Compound & Symmetry & System & Method & Remark & Result \\
\hline
RuSi & Pm$\bar{3}$m & substrate-free layer, 1.02 nm thick, parallel to the (100) plane, 7-layer slab, Si-terminated on both sides & DFT (r2SCAN) & magnetic here, unlike the bulk, perhaps spuriously & geometry-optimised interlayer separation (layers 1 and 2 from the top) 1.480 Å; geometry-optimised interlayer separation (layers 2 and 3 from the top) 1.439 Å; geometry-optimised interlayer separation (layers 3 and 4 from the top) 1.477 Å \\
polar o-HfO$_{2}$ with 18.8% of the cations replaced by Y and 4.69% of the O sites left vacant as compensation & - & cell and ions relaxed to zero stress, single Hf$_{26}$Y$_{6}$O$_{61}$ SQS cell & hybrid DFT (HSE06) & the polar phase is strongly distorted & mean static dielectric constant at fixed strain 24.0; ε$_{a}$ at fixed strain (static, long axis) 20.3; constant-strain static dielectric constant, b-axis component 23.2; static k value along the polar c axis at fixed strain 28.6 \\
amorphous HfO2 with 6.7 OH per nm² & - & reaction O-H* + AlMe2(OiPr) → O-AlMe(OiPr)* + CH4 (AlMe2(OiPr) = isopropoxodimethylaluminium), 1.19 nm² cell, gas at 10 Pa & transition-state theory on optB88-vdW//r2SCAN+rVV10 & r2SCAN+rVV10 missed its lab check on sticking probabilities; includes a rearrangement of the surface; one patch of a glass that a learned potential made; with estimated vibrations & log10 of the net rate per site in s⁻¹ at 150 °C, for this reaction in the absence of competing ones 2.6; log10 of the net rate per site in s⁻¹ at 250 °C, for this reaction in the absence of competing ones 4.1; log10 of the net rate per site in s⁻¹ at 350 °C, for this reaction in the absence of competing ones 4.3; log10 of the net rate per site in s⁻¹ at 450 °C, for this reaction in the absence of competing ones 4.3 \\
rutile SnO$_{2}$ & - & $\mathrm{F_{O}}$, charge state +1, free-carrier scattering neglected, defect concentration 1 × 10²⁰ cm⁻³, directionally averaged & HSE06 (partly with r2SCAN force constants) + T-matrix and Boltzmann transport & the same calculation in r2SCAN missed its lab check on dopants that give free carriers & lattice thermal conductivity κ$_{L}$ at 300 K in the mass-only approximation for defect scattering 47.6 W/mK \\
rhombohedral (R3m) InGaZnO$_{4}$ in which 6.25% of the Zn is replaced by Ti ([Ti] = 7.7×10²⁰ cm⁻³) & - & ordered uncharged dopants in a crystal with separate gallium and zinc layers, r2SCAN-optimized lattice of the undoped material, spin-orbit effects ignored & LAK on r2SCAN geometries & not checked against measurements & mean energy of the lowest Ti d level in the conduction band (above the valence band edge) 3.64 eV; bottom of the lowest Ti d level in the conduction band (above the valence band edge) 3.57 eV; top of the lowest Ti d level in the conduction band (above the valence band edge) 3.69 eV; filling of the lowest Ti d level in the conduction band 1 %; share on Ti of the lowest Ti d level in the conduction band 65 % \\
cubic In$_{2}$O$_{3}$ & - & $\mathrm{H_{i}}$–$\mathrm{F_{i}}$, charge +1, spin 1/2, about C1 symmetry, nucleus: In with 6 O at 2.10 to 2.22 Å, 2.22 Å from the atom with the most spin & PBEsol on HSE06 geometries & the defect's images may have set the spin's place & quadrupolar coupling constant C$_{Q}$ of ¹¹⁵In -117 MHz; Voronoi spin population of the atom 0.003 electrons \\
the reaction CH2CNHCH2* → CH2CNHCH* + H* on Ru(0001) & - & - & r2SCAN+rVV10//rev-vdW-DF2 & the same calculation in rev-vdW-DF2 missed its lab check & energy barrier for the surface reaction from the adsorbed initial state 0.42 eV \\
an isolated pair of neutral Be and Ar atoms & - & lowest electronic state found, relative to the separate atoms & scalar-relativistic MP2 & not checked against measurements & interaction energy ΔE$_{int}$ at 1.3 Å 8.615 eV; interaction energy ΔE$_{int}$ at 1.4 Å 5.970 eV; interaction energy ΔE$_{int}$ at 1.5 Å 4.283 eV; interaction energy ΔE$_{int}$ at 1.6 Å 3.193 eV; interaction energy ΔE$_{int}$ at 1.8 Å 1.967 eV; interaction energy ΔE$_{int}$ at 2 Å 1.311 eV \\
intermediate in the aqueous cleavage of the Sn-N bond of Sn(OH)3-NHSn(OH)3 (a cluster model of the oxidised surface of a nitride of Sn) by H2O2 (keeping its O-O bond) & - & 3 further explicit waters, etchant at 1 mol/L, a path on which the metal first binds the new group; at this point: with the bond whole and a new group other than water on the metal & ωB97M-V/SMD//B3LYP-D4 & - & Wiberg bond index (WBI) for the Sn-N bond to the departing group 0.41; IAO partial charge of the central Sn 1.91 e; IAO-derived partial atomic charge on the N being displaced -0.95 e \\
the second transition state in the aqueous cleavage of the Si-N bond of SiF2-NH in the ring SiF2NH(SiH2NH)2 (a cluster model of silicon nitride) by HF2⁻ & - & 3 further explicit waters, etchant at 1 mol/L, associative path; at this point: Si-O forms and H transfer & B3LYP-D4/C-PCM & - & Si–N distance to the leaving group 1.803 Å; magnitude of the imaginary wavenumber 87 cm^-1; length of the partially formed Si-O bond 2.654 Å; ∠(incoming group···central atom–leaving group) 172 ° \\
clean Si(001)-(2×1) with a single subsurface C dopant atom just under the site & - & reaction GeH4(g) → GeH3* + H* (dissociative adsorption) at the two atoms of one dimer (bare Si and bare Si), surface cell area 2.36 nm² & r2SCAN+rVV10 & - & transition-state interatomic distance of the Ge–Si bond made in the reaction 3.15 Å; transition-state interatomic distance of the H–Si bond made in the reaction 1.62 Å; TS bond length of the Ge–H bond that is cleaved 1.77 Å; lower bound on the imaginary frequency of the transition state 207 cm^-1 \\
Al(CH$_{3}$CH(CH$_{2}$)CH$_{3}$)F on the Al-terminated Al$_{3}$Ti(110) surface & - & - & rev-vdW-DF2 & - & net Bader charge of the adsorbate -0.58 e; Δφ on adsorption at 1.4 nm² per adsorbate -0.08 eV; maximum harmonic vibrational wavenumber of the adsorbate 3002 cm^-1 \\
amorphous In-Ga oxide (In:Ga = 1:1) & - & Ga atom (neighbours O at 1.82, 1.83 and 1.85 Å; H at 1.61 Å; nearest metal Ga at 3.18 Å; 1.61 Å from the defect) at an O vacancy holding one H (charge 0; as H on metal; the missing O was bonded to 3 Ga; nearest metals Ga at 1.8 Å, In at 2.0 Å, Ga at 2.7 Å, Ga at 3.3 Å and Ga at 3.4 Å) & DFT (r2SCAN) & a learned potential made the glass; this form is never the stable one in HSE06 & site-projected s spin magnetisation (PAW sphere) 0.002 electrons; p component of the local spin magnetization in the PAW sphere 0.004 electrons; d component of the site-projected spin magnetisation (PAW sphere) 0.001 electrons \\
Li$_{2}$Pt & P6/mmm & - & DFT (r2SCAN) & not checked against measurements; the lattice has imaginary phonons at 295 K in one or more functionals & PDOS_Li-s(E$_{F}$)/ΣPDOS(E$_{F}$) 46 %; PDOS_Li-p(E$_{F}$)/ΣPDOS(E$_{F}$) 5 %; PDOS_Pt-s(E$_{F}$)/ΣPDOS(E$_{F}$) 10 %; PDOS_Pt-p(E$_{F}$)/ΣPDOS(E$_{F}$) 6 %; Pt-d fraction of the projected DOS at the Fermi energy 33 % \\
amorphous In-Zn oxide (In:Zn = 1:3) & - & O atom (bonded to 1 In and 3 Zn; 2.92 Å from the defect) at interstitial H (charge -1; as H on metal; nearest metals Zn at 1.7 Å, Zn at 1.7 Å, Zn at 2.9 Å, In at 2.9 Å and Zn at 3.1 Å) & DFT (r2SCAN) & such values missed their lab check; a learned potential made the glass; usually not the lowest form at this charge & NQCC C_Q for ¹⁷O 2.13 MHz; quadrupole asymmetry parameter η 0.78 \\
glassy InGaZnO$_{4}$ & - & O atom (bonded to 2 In and 1 Ga; to 3 In and 1 Ga without the defect; 3.70 Å from the defect) at an O vacancy (charge +2; the missing O was bonded to 3 In and 1 Ga; nearest metals In at 2.2 Å, Ga at 2.4 Å, In at 2.4 Å, In at 2.6 Å and Ga at 3.4 Å) & DFT (r2SCAN) & such values missed their lab check; a learned potential made the glass & NQCC C_Q for ¹⁷O 4.73 MHz; quadrupole asymmetry parameter η 0.39 \\
gas-phase electron-impact dissociative ionization e + InBrI → InI⁺ + Br + 2e & - & - & CCSD(T)//ωB97X-D3(BJ) & not checked against measurements & thermochemical reaction threshold ΔE(0 K) 10.24 eV \\
amorphous In-Ga-Zn oxide (In:Ga:Zn = 1:3:2) & - & O atom (bonded to 1 In and 3 Zn; 3.34 Å from the defect) at an O vacancy holding two H (charge +2; as one H on metal and a hydroxyl; the missing O was bonded to 2 In, 1 Ga and 1 Zn; nearest metals Ga at 1.7 Å, In at 2.2 Å, Zn at 2.6 Å, In at 2.7 Å and Ga at 3.7 Å) & HSE06 on r2SCAN geometries & such values missed their lab check; a learned potential made the glass & NQCC C_Q for ¹⁷O -2.99 MHz \\
gallium-doped 4H-SiC (P6_3mc) containing 3.0×10²¹ cm⁻³ of substitutional Ga_Si (6.25% of that sublattice) & - & uncharged dopants in a regular array, each on a hexagonal site next to 4 carbon atoms, r2SCAN lattice as before doping, 3m symmetry at the dopant, SOC ignored & HSE06 on r2SCAN geometries & not checked against measurements; another form is close in energy, and other methods may prefer it; its carriers are neither clearly free nor bound & mag. moment/dopant 0.82 μ_B; magnetic moment of the gallium atom 0.07 μ_B; local magnetic moment on the neighbors of Ga 0.40 μ_B \\
orthorhombic (Pca2_1) Hf$_{0.5}$Zr$_{0.5}$O$_{2}$(001) ferroelectric capacitor with Ti-terminated TiN(111) electrodes at zero bias & - & monodomain ordered-alloy film 8 cation layers thick, rock-salt TiN strained into registry with it, atomically sharp interfaces, cubic fluorite taken as zero polarization, O added to the top interface at 1/2 per outermost cation, P$_{up}$ state (toward the top electrode) & TASK on r2SCAN+rVV10 geometries & not checked against measurements; the reference film became distorted at an interface & shift in the top-electrode electron injection barrier, referenced to the stoichiometric interface -0.13 eV \\
Y in place of Hf paired with a vacancy of O at the head-to-tail 90° domain wall on (011) in polar orthorhombic (Pca21) Hf0.5Zr0.5O2 & - & a twin that exchanges b and c, by the operation (a,c,b), cations ordered in planes that alternate along a, charge +1, defect at (0, 0, 0) and (0.25, -0.25, -0.25) of the non-polar parent's cell, 3-fold O site, one defect per 75 Å² of wall, wall moving with oxygen staying in its cation tetrahedron & r2SCAN+rVV10 & not checked against measurements; the periodic cell distorts the wall's potential step; the wall slides freely from some places; only estimated from the clean wall's barrier; uncorrected for its images' field, which can attract the wall & ΔE$_{barrier}$ for the DW to pass the defect, overall, easier direction 0.702 eV; overall DW propagation barrier across the defect site (harder direction) 0.702 eV \\
isolated neutral C–Os atom pair & - & lowest-energy state found, separate α and β spatial orbitals & scalar-relativistic Hartree-Fock & unlike r2SCAN's & difference between the numbers of majority- and minority-spin electrons at 0.2 Å 2; difference between the numbers of majority- and minority-spin electrons at 0.25 Å 2; difference between the numbers of majority- and minority-spin electrons at 0.8 Å 2; difference between the numbers of majority- and minority-spin electrons at 0.9 Å 2; difference between the numbers of majority- and minority-spin electrons at 1 Å 2 \\
H$_{2}$ on Ir(111) in the presence of preadsorbed EtCp (2.5 ligands/nm²) & - & 1.61 nm² surface supercell & RPBE//rev-vdW-DF2 & the same calculation in rev-vdW-DF2 missed its lab check on clean surfaces; it may split as it lands & E$_{ads}$ (negative if bound) 0.09 eV \\
gaseous CrCl⁺ & - & quintet, cation of: chromium monochloride & ωB97X-D3(BJ) & - & net Hirshfeld charge on the Cr atom 1.12 e; net Hirshfeld charge on the Cl atom -0.12 e; Hirshfeld ρ$_{s}$(Cr) 3.92; Hirshfeld ρ$_{s}$(Cl) 0.08 \\
O vacancy in the vicinity of the a-InGaZnO$_{4}$/a-Al$_{2}$O$_{3}$ interface & - & 2.0 angstroms inside the Al$_{2}$O$_{3}$ (amorphous) from interface 2 & hybrid DFT (HSE06) & one site in one model; one charge is only metastable; a lower structure may be missing; this method missed its lab check & +2/+1 trap level above the valence band edge of amorphous InGaZnO$_{4}$ 4.83 eV; +2/0 trap level above the valence band edge of amorphous InGaZnO$_{4}$ 3.85 eV \\
intermediate in the aqueous cleavage of the Si-O bond of Si(CH3)2(OH)-OSiH3 (a cluster model of a low-k organosilicate) by water & - & 3 further explicit waters, in pure water, associative path; at this point: adduct & ωB97M-V/SMD//B3LYP-D4 & - & Wiberg bond index (WBI) for the Si-O bond to the departing group 0.51; IAO partial charge of the central Si 1.67 e; IAO-derived partial atomic charge on the O being displaced -1.05 e \\
Ni substituting for Si at the coincidence interface of Si-terminated NiSi2(111) with Ti-terminated TiN(111) & - & one antisite atom per 0.88 nm², matched at 7:12 surface cells, rotated by 10.9°, TiN strained by -2.8% and -2.8% & DFT (r2SCAN) & not checked against measurements; an idealized interface, with no sites tried inside the TiN; the conductor would break within itself first & free-surface segregation energy in NiSi$_{2}$, antisite on the NiSi$_{2}$ fracture surface, referenced to a bulk substitutional site (negative if bound) 0.45 eV \\
gaseous Re(OH)4⁻ & - & triplet, anion of: tetrahydroxorhenium & r2SCAN-D4//ωB97X-D3(BJ) & the singlet is spin-contaminated, so the true gap is probably about twice this; a ground state's spin is unsure & relative electronic energy of the singlet (triplet = 0) 0.26 eV \\
IrAl & Pm$\bar{3}$m & isolated [111] nanowire with a diameter of 0.81 nm, made, 20 atoms per unit cell, composition Al$_{10}$Ir$_{10}$, T = 300 K, transport along the wire axis, projected onto atomic spheres & DFT (r2SCAN) & very sensitive to the Fermi level & relative contribution of under-coordinated atoms to the ballistic conductance 82.0 % \\
Hf2Hg & I4/mmm & r2SCAN structure & r2SCAN with spin–orbit coupling + Boltzmann transport with a constant mean free path & the same calculation in r2SCAN missed its lab check; the lattice has imaginary phonons at 295 K in one or more functionals; the mean Hall coefficient's sign depends on the scattering that is assumed & ordinary low-field Hall coefficient R$_{H}$ for B ∥ a at 295 K (negative for electrons) 1.29 ×10⁻¹⁰ m³/C; initial slope dρ_H/dB of the ordinary Hall resistivity at 295 K for B ∥ c (negative if electron-like) 0.105 ×10⁻¹⁰ m³/C; direction-averaged ordinary low-field Hall coefficient R$_{H}$ at 295 K (negative for electrons) 0.898 ×10⁻¹⁰ m³/C \\
the aqueous cleavage of the Ge-Si bond of GeH(SiH3)(OH)-SiH3 (a cluster model of SiGe) by HF & - & 3 further explicit waters, etchant at 1 mol/L, associative path & r2SCAN-D4/SMD//B3LYP-D4 & this method missed its lab check; the change with temperature is unreliable; ωB97M-V's barriers for Ge and SiGe are far above those from measured etch rates & log10(k$_{Eyring}$/s⁻¹) per bond at 80 °C with 1 mol/L etchant -10.5 \\
oxidative attack of aqueous H$_{2}$O$_{2}$, together with HCl, on the Ge–Si bond of the SiGe model cluster Ge(SiH$_{3}$)(OH)$_{2}$-SiH$_{3}$ & - & stepwise oxidation mechanism, with 3 additional explicit waters, etchant as a preformed complex at 1 M & ωB97M-V/SMD//B3LYP-D4 & this method missed its lab check; the change with temperature is unreliable; ωB97M-V's barriers for Ge and SiGe are far above those from measured etch rates & Gibbs free energy of activation ΔG‡ at 80 °C for the greatest climb from the reactants or any previously reached minimum 91.0 kJ mol⁻¹; log10 of the Eyring rate constant per bond (s⁻¹) at 80 °C and 1 M preassociated etchant -0.6 \\